With r2SCAN+rVV10, we obtain for MnRh₂Te₄ in Fd3̄m, #227 a Te 5p orbital occupancy per atom of 4.3 and a centre of gravity of the occupied Te 5p states with respect to the top of the valence band of -3.16 eV.
Calculations on YAgIn₂ in P4/mmm, #123 with r2SCAN yield an In 5p orbital occupancy per atom of 2.2 and a centre of gravity of the occupied In 5p states with respect to the Fermi energy of -2.55 eV.
With r2SCAN+U, we obtain for K₂CuP₄O₁₂ in Cc, #9 a K 3p orbital occupancy per atom of 6.0, a centre of gravity of the occupied K 3p states with respect to the top of the valence band of -10.51 eV, a Cu 3d orbital occupancy per atom of 9.1, a centre of gravity of the occupied Cu 3d states with respect to the top of the valence band of -2.75 eV, a P 3p orbital occupancy per atom of 1.2 and a centre of gravity of the occupied P 3p states with respect to the top of the valence band of -5.65 eV.
With r2SCAN+rVV10, we obtain for Ge₅Te₄S in Imm2, #44 a Ge 4s orbital occupancy per atom of 1.9, a centre of gravity of the occupied Ge 4s states with respect to the top of the valence band of -7.65 eV, a Ge 4p orbital occupancy per atom of 2.2, a Te 5s orbital occupancy per atom of 1.8, a centre of gravity of the occupied Te 5s states with respect to the top of the valence band of -11.74 eV and a Te 5p orbital occupancy per atom of 4.1.
With r2SCAN, we obtain for ScZr₂Zn in Cm, #8 a Sc 3d orbital occupancy per atom of 1.9, a centre of gravity of the occupied Sc 3d states with respect to the Fermi energy of -1.25 eV, a Zr 4d orbital occupancy per atom of 3.3, a centre of gravity of the occupied Zr 4d states with respect to the Fermi energy of -1.33 eV, a Zn 3d orbital occupancy per atom of 9.9 and a centre of gravity of the occupied Zn 3d states with respect to the Fermi energy of -7.22 eV.
Calculations on Ca₂Pd₂Ag in Immm, #71 with r2SCAN yield a Pd 4d orbital occupancy per atom of 9.6, a centre of gravity of the occupied Pd 4d states with respect to the Fermi energy of -2.77 eV, an Ag 4d orbital occupancy per atom of 9.9 and a centre of gravity of the occupied Ag 4d states with respect to the Fermi energy of -4.92 eV.
With r2SCAN+rVV10, we obtain for C₁₇H₁₈N₂O in P2₁, #4 a C 2p orbital occupancy per atom of 2.8, a centre of gravity of the occupied C 2p states with respect to the top of the valence band of -4.58 eV, a H 1s orbital occupancy per atom of 0.7, a centre of gravity of the occupied H 1s states with respect to the top of the valence band of -5.55 eV, an O 2p orbital occupancy per atom of 4.7 and a centre of gravity of the occupied O 2p states with respect to the top of the valence band of -3.09 eV.
With r2SCAN+rVV10, we obtain for LiAg₂IrF₈ in P2/m, #10 an Ag 4d orbital occupancy per atom of 9.6, a centre of gravity of the occupied Ag 4d states with respect to the top of the valence band of -1.77 eV, an Ir 5d orbital occupancy per atom of 6.4, a centre of gravity of the occupied Ir 5d states with respect to the top of the valence band of -3.60 eV, a F 2p orbital occupancy per atom of 5.6 and a centre of gravity of the occupied F 2p states with respect to the top of the valence band of -4.52 eV.
Calculations on Y₂Rh₂Sb in Immm, #71 with r2SCAN yield a Sb 5p orbital occupancy per atom of 3.6 and a centre of gravity of the occupied Sb 5p states with respect to the Fermi energy of -3.73 eV.
With r2SCAN+rVV10, we obtain for Na2Cu(C5O5)2·6H2O in P-1 an O 2p orbital occupancy per atom of 4.8 and a centre of gravity of the occupied O 2p states with respect to the top of the valence band of -4.35 eV.
With r2SCAN, we obtain for Hf2Fe5B4 in Fmmm a Hf 5d orbital occupancy per atom of 3.0, a centre of gravity of the occupied Hf 5d states with respect to the Fermi energy of -3.12 eV, a Fe 3d orbital occupancy per atom of 6.8, a centre of gravity of the occupied Fe 3d states with respect to the Fermi energy of -2.68 eV, a B 2p orbital occupancy per atom of 2.7 and a centre of gravity of the occupied B 2p states with respect to the Fermi energy of -4.03 eV.
Calculations on FeRhSe₂ in P4̄m2, #115 with r2SCAN+rVV10 yield a Fe 3d orbital occupancy per atom of 6.5, a centre of gravity of the occupied Fe 3d states with respect to the Fermi energy of -3.40 eV, a Rh 4d orbital occupancy per atom of 8.2, a centre of gravity of the occupied Rh 4d states with respect to the Fermi energy of -3.06 eV, a Se 4p orbital occupancy per atom of 4.4 and a centre of gravity of the occupied Se 4p states with respect to the Fermi energy of -4.10 eV.
Calculations on Zr₃RuRh₂Ga₃ in P6̄2m, #189 with r2SCAN yield a Ga 4s orbital occupancy per atom of 1.1, a centre of gravity of the occupied Ga 4s states with respect to the Fermi energy of -6.92 eV, a Ga 4p orbital occupancy per atom of 2.2 and a centre of gravity of the occupied Ga 4p states with respect to the Fermi energy of -2.87 eV.
With r2SCAN, we obtain for ZrCo8Zn3 in P3m1 a Zr 4d orbital occupancy per atom of 3.5, a centre of gravity of the occupied Zr 4d states with respect to the Fermi energy of -2.74 eV, a Co 3d orbital occupancy per atom of 7.8, a centre of gravity of the occupied Co 3d states with respect to the Fermi energy of -2.79 eV, a Zn 3d orbital occupancy per atom of 10 and a centre of gravity of the occupied Zn 3d states with respect to the Fermi energy of -7.42 eV.
Calculations on Fe₃Co₅ in Fmmm, #69 with r2SCAN yield a Fe 3d orbital occupancy per atom of 6.7, a centre of gravity of the occupied Fe 3d states with respect to the Fermi energy of -3.13 eV, a Co 3d orbital occupancy per atom of 7.7 and a centre of gravity of the occupied Co 3d states with respect to the Fermi energy of -3.20 eV.
With r2SCAN, we obtain for La4Mg3Fe2 in P2/m a La 5d orbital occupancy per atom of 2.7, a centre of gravity of the occupied La 5d states with respect to the Fermi energy of -1.42 eV, a La 4f orbital occupancy per atom of 0.1, a centre of gravity of the occupied La 4f states with respect to the Fermi energy of -0.99 eV, a Fe 3d orbital occupancy per atom of 6.8 and a centre of gravity of the occupied Fe 3d states with respect to the Fermi energy of -2.19 eV.
With r2SCAN, we obtain for Pt2Ag2Au5 in P-1 a Pt 5d orbital occupancy per atom of 9.2, a centre of gravity of the occupied Pt 5d states with respect to the Fermi energy of -2.56 eV, an Ag 4d orbital occupancy per atom of 9.9, a centre of gravity of the occupied Ag 4d states with respect to the Fermi energy of -4.58 eV, an Au 5d orbital occupancy per atom of 9.8 and a centre of gravity of the occupied Au 5d states with respect to the Fermi energy of -4.33 eV.
With r2SCAN+U, we obtain for CrTa₂O₅N in P1, #1 a N 2p orbital occupancy per atom of 4.1 and a centre of gravity of the occupied N 2p states with respect to the top of the valence band of -2.43 eV.
Calculations on AcZnTaO5 in C2/c with r2SCAN yield a Zn 3d orbital occupancy per atom of 9.9, a centre of gravity of the occupied Zn 3d states with respect to the top of the valence band of -4.33 eV, an Ac 6d orbital occupancy per atom of 1.0, a centre of gravity of the occupied Ac 6d states with respect to the top of the valence band of -2.85 eV, an Ac 5f orbital occupancy per atom of 0.4 and a centre of gravity of the occupied Ac 5f states with respect to the top of the valence band of -2.24 eV.
With r2SCAN, we obtain for LaIr3Ge2 in P6/mmm a Ge 4s orbital occupancy per atom of 1.3, a centre of gravity of the occupied Ge 4s states with respect to the Fermi energy of -10.08 eV, a Ge 4p orbital occupancy per atom of 2.7 and a centre of gravity of the occupied Ge 4p states with respect to the Fermi energy of -4.62 eV.
With r2SCAN, we obtain for Y₆AmO₁₂ in R3̄, #148 an Y 4d orbital occupancy per atom of 1.2, a centre of gravity of the occupied Y 4d states with respect to the top of the valence band of -2.31 eV, an Am 6d orbital occupancy per atom of 1.5, a centre of gravity of the occupied Am 6d states with respect to the top of the valence band of -3.45 eV, an Am 5f orbital occupancy per atom of 5.7 and a centre of gravity of the occupied Am 5f states with respect to the top of the valence band of -1.65 eV.
With r2SCAN, we obtain for inverse Heusler Mn₂NiGa in F4̄3m, #216 a Mn 3d orbital occupancy per atom of 5.6, a centre of gravity of the occupied Mn 3d states with respect to the Fermi energy of -3.28 eV, a Ni 3d orbital occupancy per atom of 8.9, a centre of gravity of the occupied Ni 3d states with respect to the Fermi energy of -2.04 eV, a Ga 4s orbital occupancy per atom of 1.3 and a centre of gravity of the occupied Ga 4s states with respect to the Fermi energy of -7.52 eV.
Calculations on Tl₂CeCu₂Se₄ in C2/m, #12 with r2SCAN+rVV10 yield a Cu 3d orbital occupancy per atom of 9.7, a centre of gravity of the occupied Cu 3d states with respect to the top of the valence band of -2.17 eV, a Se 4p orbital occupancy per atom of 4.6 and a centre of gravity of the occupied Se 4p states with respect to the top of the valence band of -2.88 eV.
With r2SCAN, we obtain for BaCoZn2Ga in P4/mmm a Ga 4s orbital occupancy per atom of 1.6, a centre of gravity of the occupied Ga 4s states with respect to the Fermi energy of -6.19 eV, a Ga 4p orbital occupancy per atom of 2.9 and a centre of gravity of the occupied Ga 4p states with respect to the Fermi energy of -2.42 eV.
With r2SCAN+rVV10, we obtain for Sc₃SeBr₄Cl₃ in P3m1, #156 a Sc 3d orbital occupancy per atom of 1.6, a Se 4p orbital occupancy per atom of 4.6, a centre of gravity of the occupied Se 4p states with respect to the top of the valence band of -0.67 eV, a Br 4p orbital occupancy per atom of 5.4, a centre of gravity of the occupied Br 4p states with respect to the top of the valence band of -1.79 eV and a Cl 3p orbital occupancy per atom of 5.4.
With r2SCAN, we obtain for Ba₄YRu₃O₁₂ in Cm, #8 an O 2p orbital occupancy per atom of 5.0 and a centre of gravity of the occupied O 2p states with respect to the top of the valence band of -3.66 eV.
With r2SCAN, we obtain for ScFe₂Ge₂ in I4/mmm, #139 a Sc 3d orbital occupancy per atom of 1.9, a centre of gravity of the occupied Sc 3d states with respect to the Fermi energy of -2.14 eV, a Fe 3d orbital occupancy per atom of 6.8, a centre of gravity of the occupied Fe 3d states with respect to the Fermi energy of -2.84 eV, a Ge 4s orbital occupancy per atom of 1.4 and a centre of gravity of the occupied Ge 4s states with respect to the Fermi energy of -9.66 eV.
Calculations on Hf3Zr2TaN6 in C2/m with r2SCAN yield a Hf 5d orbital occupancy per atom of 2.3, a centre of gravity of the occupied Hf 5d states with respect to the Fermi energy of -5.08 eV, a Zr 4d orbital occupancy per atom of 2.5, a centre of gravity of the occupied Zr 4d states with respect to the Fermi energy of -4.33 eV, a Ta 5d orbital occupancy per atom of 3.4 and a centre of gravity of the occupied Ta 5d states with respect to the Fermi energy of -3.89 eV.
With r2SCAN+U, we obtain for Cu₂GaAlO₂(AsO₄)₂ in P2₁, #4 a Cu 3d orbital occupancy per atom of 9.2, a centre of gravity of the occupied Cu 3d states with respect to the top of the valence band of -2.84 eV, a Ga 4s orbital occupancy per atom of 0.5, a centre of gravity of the occupied Ga 4s states with respect to the top of the valence band of -5.96 eV, a Ga 4p orbital occupancy per atom of 0.8 and a centre of gravity of the occupied Ga 4p states with respect to the top of the valence band of -3.67 eV.
With r2SCAN, we obtain for Mn3Fe5 in Pmm2 a Mn 3d orbital occupancy per atom of 5.7, a centre of gravity of the occupied Mn 3d states with respect to the Fermi energy of -2.74 eV, a Fe 3d orbital occupancy per atom of 6.8 and a centre of gravity of the occupied Fe 3d states with respect to the Fermi energy of -2.37 eV.
Calculations on Sr₂Mg₃Ag in R3̄m, #166 with r2SCAN yield an Ag 4d orbital occupancy per atom of 9.9 and a centre of gravity of the occupied Ag 4d states with respect to the Fermi energy of -4.71 eV.
Calculations on K₂SrTiO₄ in Pmn2₁, #31 with r2SCAN yield a K 3p orbital occupancy per atom of 6.0, a centre of gravity of the occupied K 3p states with respect to the top of the valence band of -11.86 eV, a Ti 3d orbital occupancy per atom of 2.1, a centre of gravity of the occupied Ti 3d states with respect to the top of the valence band of -1.72 eV, an O 2p orbital occupancy per atom of 5.1 and a centre of gravity of the occupied O 2p states with respect to the top of the valence band of -1.10 eV.